Computed values

At the r2SCAN+SOC level, La2N4W [#70] shows a mean electron effective mass of 0.44 m_e.

At the DFT-LDA level, ordered WTe1.25S0.75 [#8] (remark: doubtful) shows a mean electron effective mass of 0.53 m_e.

At the HSE06 hybrid DFT level, Ga2MgS2Se2 [#1] shows a mean electron effective mass of 0.24 m_e.

At the r2SCAN meta-GGA level, Hf3O12SnZn4 [#2] shows a mean electron effective mass of 0.33 m_e.

At the DFT (PBEsol) level, AuBr4Na5 [#12] (remark: doubtful) shows a mean electron effective mass of 0.67 m_e.

At the r2SCAN meta-GGA level, LuCuO2 [R-3m] shows a mean electron effective mass of 0.68 m_e.

At the DFT (PBEsol) level, BaRa3Te4 [#221] shows a mean electron effective mass of 0.37 m_e.

According to r2SCAN meta-GGA, Mg4MnSTe4 [#82] (remark: doubtful) has a mean electron effective mass of 0.80 m_e.

At the DFT-LDA level, MgPb3S4 [#166] (remark: doubtful: the gap is so narrow that the bands may be inverted) shows a mean electron effective mass of 0.25 m_e.

At the DFT (PBEsol) level, Cd6S5Se [C222] shows a mean electron effective mass of 0.10 m_e.

At the LAK level, MgTe [Fm-3m] (remark: doubtful) shows a mean electron effective mass of 0.22 m_e.

At the HISS level, CdRaSb2Sr [#36] shows a mean electron effective mass of 0.27 m_e.

At the vdW-DF2 level, Ga2SeS [Imm2] shows a mean electron effective mass of 0.16 m_e.

At the r2SCAN meta-GGA level, Br6Mg2V [#12] (remark: doubtful: differences from other cells or methods may come from unequal k-meshes, smearings or other settings) shows a mean electron effective mass of 1.77 m_e.

According to mTASK, BiSeSn [#156] has a mean electron effective mass of 0.15 m_e.

According to vdW-DF-cx, LaSc2AlO6 [R3] has a mean electron effective mass of 3.38 m_e.

According to HSE06+D3, a sheet of SnPtO4 [C2/m] (1 layer) has a mean electron effective mass of 0.59 m_e.

According to DFT (PBEsol), ordered Ba0.25Sr0.75O2 [#69] (remark: doubtful) has a mean electron effective mass of 0.74 m_e.

At the DFT-LDA level, CaH2PbO2Br2 [Cm] shows a mean electron effective mass of 0.52 m_e.

At the r2SCAN meta-GGA level, Ir2NbSb2Y [#31] shows a mean electron effective mass of 0.69 m_e.

At the DFT (PBEsol) level, I4SeTl2 [#139] shows a mean electron effective mass of 0.39 m_e.

According to r2SCAN meta-GGA, ordered Mg0.5Cd0.5Se0.5Te0.5 [#160] has a mean electron effective mass of 0.16 m_e.

At the DFT (PBEsol) level, Mg5Se2S2Te [Cm] (remark: doubtful) shows a mean electron effective mass of 0.29 m_e.

At the r2SCAN meta-GGA level, Cs2Rb2Na4Se3S [I4mm] shows a mean electron effective mass of 0.28 m_e.

At the r2SCAN+rVV10 level, YLuS3 [Cmcm] shows a mean electron effective mass of 0.56 m_e.

At the HSE06+D3 level, a sheet of Nb2Mo2O11 [R-3m] (1 layer) shows a mean electron effective mass of 0.56 m_e.

According to AM05, GeMg2N4Ti [#31] has a mean electron effective mass of 1.16 m_e.

According to HLE17, AlGaMgS2Se2 [#5] has a mean electron effective mass of 0.35 m_e.

According to DFT (PBEsol), tetragonal CaO3Ti [#140] (remark: doubtful) has a mean electron effective mass of 0.75 m_e.

According to r2SCAN meta-GGA, BaBr3Rb [#59] has a mean electron effective mass of 0.40 m_e.

According to HSE06 hybrid DFT, F9GaSc2 [#164] (remark: doubtful) has a mean electron effective mass of 3.58 m_e.

According to DFT (PBEsol), MgZn2P2 [C2/m] (remark: doubtful) has a mean electron effective mass of 0.20 m_e.